Formula	Space group	Case	Theory	Remark	Result
HfO2	Pca21, #29	N(O)–Al(Hf), charge +3, at a 3-fold site of O, C1 symmetry, local vibrational mode: the 2nd highest of 2, an asymmetric O-N-O stretch	r2SCAN meta-GGA	its lab check passed, but had no case like this	harmonic ¹⁴N → ¹⁵N isotope shift for the defect N atom -18.6 cm⁻¹
LaF3(0001) slab	-	reaction La(acnac)2* + F* → La vacancy + LaF(acnac)2(g) (acnac = 4-iminopent-2-en-2-olate) at a top La atom (originally bonded to 9 F), 1.33 nm^2 surface supercell	ωB97M-V//r2SCAN+rVV10	not checked against measurements; a state may be metastable	energy to desorb the etch product 5.97 eV
the reaction CoCl2* + H* → CoCl* + HCl* on Si-terminated CoSi2(111) precovered with 10.8 H per nm²	-	1.12 nm² cell	rev-vdW-DF2	this method missed its lab check on clean surfaces' barriers; the layer rearranges into a higher form than its reference, and a lower one may exist; the barrier may be too low, as DFT didn't follow the whole path	reaction barrier referenced to the separately adsorbed reactants 1.45 eV; reverse reaction barrier with respect to separately adsorbed products 0.54 eV
SiH2 adsorbed on Si-terminated Mo3Si(110) precovered with 5.9 O per nm²	-	cell cross-section 1.35 nm^2	rev-vdW-DF2	the layer rearranges into a higher form than its reference, and a lower one may exist	q_ads (Bader) -0.16 e; work function change upon adsorption, ΔΦ -0.11 eV; largest harmonic frequency of the adsorbed species 2145 cm⁻¹
hexagonal La2O3	-	Vac(La)–N(O), charge +4, at a 4-fold site of O, C1 symmetry, local vibrational mode: the highest of 6	HSE06 at r2SCAN's lattice	its lab check passed, but had no case like this	vibrational frequency in the harmonic approximation 1537 cm⁻¹
wurtzite AlN	-	substitutional vanadium on the Al site, global-minimum configuration found for each charge state	HSE06 hybrid DFT	not checked against measurements	trap level Et − Ev (2+/1+) 1.32 eV; pressure dependence of the (+2/+1) level above EV, d(ET − EV)/dP 2 meV/GPa; d(EC − ET)/dp, +2/+1 level 42 meV/GPa
a-In–Ga–Zn–O with cation ratio In:Ga:Zn = 3:2:1	-	Zn atom (bonded to 4 O at 1.93 to 2.05 Å), quenched, defect-free, sample ID 7	r2SCAN meta-GGA	such values missed their lab check; a learned potential made the glass	QCC C_Q for Zn-67 30.9 MHz; ηQ 0.65
amorphous In-Ga-O with In:Ga = 2:1	-	Ga atom (bonded to 5 O at 1.88 to 2.10 Å), quenched, defect-free, sample ID 5	HSE06 on r2SCAN geometries	such values missed their lab check; a learned potential made the glass	gallium-71 quadrupolar coupling C_Q -17.0 MHz